Computed values

At the Stillinger-Weber (force field) level, Cd3ZnSe4 (Cm) (-1% biaxial strain in the (010) plane) shows a volume of 26 Å³/atom.
According to GGA-PBE, Sn2SiGeO8 (Immm, orthorhombic) ((001) in-plane biaxial strain of +3%) has a mean electron mass of 0.15 m_e.
At the GGA-PBEsol level, KMnAs (P4/nmm) (on the lattice of KMnSb) shows a mean distance to the nearest neighbour of 2.880 Å and a mean distance from the As site to its 4 nearest neighbours of 2.588 Å.
According to optB88-vdW, trigonal Ge2Sb2Te5 (+1% [11-20] uniaxial strain) has a hole mass (harmonic mean over directions) of 0.085 m_e, an energy relative to the unstrained cell of 0.520 meV/atom and a uniaxial stress, positive in tension of 0.539 GPa.
According to PBE+D3, Cu3O2Se (P-6m2, hexagonal) (external pressure of 7.5 GPa) has a density of states within about 0.4 eV of the Fermi level of 0.506 states/eV per atom.
According to GGA-PBEsol, Pb2ZrTiO6 (P4mm, tetragonal) ((001) biaxial strain, ε∥ = +1.6%, ε⊥ = 0) has a mean distance to the nearest neighbour of 2.074 Å, a shortest distance from Pb to its first shell of neighbours of 2.499 Å and a longest distance from Pb to its first shell of neighbours of 2.544 Å.
According to GGA-PBEsol, Cr2In (I4/mmm) (remark: without LO-TO splitting) has a top optical phonon of 346 cm-1.
According to GGA-PBEsol, Ca3GeS (Pnma, orthorhombic) has a hole mass (harmonic mean over directions) of 0.780 m_e, a shear modulus (Hill average) of 22.27 GPa, a Young's modulus (Hill average) of 57.08 GPa, an energy relative to the Imma structure of -61.95 meV/atom and a Poisson's ratio (Hill average) of 0.282.
According to r²SCAN+SOC, Li2BiNbO6 (P4/m, tetragonal) has a volume of 12 Å³/atom.
At the PET-OMAD-S (machine-learned potential) level, Y2AlSi2 (Immm, orthorhombic) (+4.5% strain along the [010] axis, no transverse cell relaxation) shows an energy relative to the unstrained cell of 16.80 meV/atom and a uniaxial stress, positive in tension of 5.653 GPa.
According to GGA-PBEsol, LiMg2Pt (Fm-3m, cubic) has a bulk modulus of 76 GPa.
According to GGA-PBE, K2TaNbO6 (P4/mmm, tetragonal) (remark: doubtful) has a mean electron mass of 0.39 m_e.
According to GGA-PBE, a 2D sheet of CrTe2 (remark: not the ground state) has a work function of 5.1 eV.
At the mBJ level, wurtzite InN (P63mc) (+2.4% uniaxial strain along [0001]) shows a calculated smallest direct gap of 0.739 eV. When unstrained InN (P63mc) is measured, the band gap is 0.7 eV (300 K, direct).
According to GGA-PBEsol, Pt5InP (P4/mmm) (-0.75% biaxial strain in the (001) plane) has a density of states within about 0.2 eV of the Fermi level of 0.196 states/eV per atom, an energy relative to the unstrained cell of 2.268 meV/atom and a mean in-plane stress, positive in tension of -2.986 GPa.
According to r²SCAN, Sn3SeTe2 (C2/m, monoclinic) (+0.8% [010] uniaxial strain) has a longest distance from Sn to its first shell of neighbours of 3.214 Å and a mean transverse strain of -0.230 %.
According to GGA-PBEsol, elpasolite Cs2LiLaCl6 (Fm-3m) (+2.25% shear strain between [001] and [110]) (remark: doubtful) has a hole mass (harmonic mean over directions) of 1.770 m_e.
At the GGA-PBEsol level, Cd2Zn3S4Se (R3m, rhombohedral) shows a lattice constant a of 3.945 Å, a lattice constant c of 48.88 Å, a density of 4.750 g/cm³ and a mean distance to the nearest neighbour of 2.379 Å.
At the GGA-PBE level, NaFeN (P63mc, hexagonal) ((10-10) in-plane biaxial strain of +0.5%) shows a volume of 13 Å³/atom.
According to PBE+D3(BJ), SnO (Pmn21, orthorhombic) ([001], [100] shear strain component = +5.4%) (remark: without LO-TO splitting) has a top optical phonon of 463 cm-1.
At the GGA-PBE level, alpha-Si3N4 (P31c) (+0.8% biaxial strain in the (11-20) plane) shows a strain normal to the (11-20) plane of -0.556 %.
According to LDA, GaBAsSb (R3m, rhombohedral) has a volume of 19 Å³/atom.
According to r²SCAN+SOC, Ba2SnTiO6 (Fm-3m, cubic) (external pressure of 3 GPa) has a calculated band gap of 3.5 eV.
According to PET-OMAD-S (machine-learned potential), NbZr2TiSi8 (Amm2, orthorhombic) has a shear modulus (Hill average) of 93.44 GPa, a Young's modulus (Hill average) of 228.1 GPa, a Poisson's ratio (Hill average) of 0.220, a longitudinal speed of sound in a polycrystal of 7.245 km/s, a transverse speed of sound in a polycrystal of 4.339 km/s and an elastic Debye temperature of 576.0 K.
At the GGA-PBE level, orthorhombic tridymite (SiO2) (C2221, orthorhombic) (+1.6% [100] uniaxial strain) shows an energy relative to the unstrained cell of 0.725 meV/atom and a uniaxial stress, positive in tension of 0.945 GPa.
According to PET-OMAD-S+D3(BJ) (machine-learned potential), In2GaAl2N5 (R3m, rhombohedral) (remark: without LO-TO splitting) has a top optical phonon of 806 cm-1.
At the r²SCAN level, Pd (Fm-3m) (-1% biaxial strain in the (001) plane) shows a density of 11.89 g/cm³, a mean distance to the nearest neighbour of 2.736 Å, a shortest distance from Pd to its first shell of neighbours of 2.736 Å, a longest distance from Pd to its first shell of neighbours of 2.772 Å and a strain normal to the (001) plane of 1.567 %. As measured, unstrained Pd (Fm-3m) has a density of 12 g/cm³ (at STP).
According to r²SCAN+rVV10, GeBiSbTe4 (R-3m, rhombohedral) (+2% [1-100] uniaxial strain) has a mean electron mass of 0.14 m_e.
At the GGA-PBEsol level, InSc2AlN4 (P-4m2, tetragonal) ((001) in-plane biaxial strain of +0.75%) shows a volume of 14 Å³/atom.
At the r²SCAN+D3(BJ) level, ZrBr4 (P2/c, monoclinic) shows a calculated smallest direct gap of 3.179 eV.
At the r²SCAN level, PbSrTi2O6 (Fm-3m) (remark: doubtful: it includes the strain energy of another functional's geometry) shows an energy of formation of -3.0 eV/atom.
At the GGA-PBE level, Ge3Si3N8 (R3, rhombohedral) (remark: doubtful: it includes the strain energy of another functional's geometry) shows an energy of formation of -0.5 eV/atom.